A vacancy–F defect pair (Va_O–F_O) in HfZrO4 (Pc, No. 7) (polar orthorhombic phase, Hf and Zr in alternate (001) planes, charge 0, spin 1/2, on the O site with 2 Hf and 1 Zr at a mean 2.11 Å and the O site with 2 Hf and 2 Zr at a mean 2.19 Å, about C1 symmetry, nucleus: Zr with 6 O at 2.05 to 2.27 Å, 3.53 Å from the atom with the most spin) was studied in PBEsol on HSE06 geometries (remark: hardly checked against measurements for such a metal; the orbital term is left out, and may be large; the isotropic part lacks core polarization), where its axial ⁹¹Zr hyperfine coupling b (A∥ = a + 2b) equals -4.50 MHz.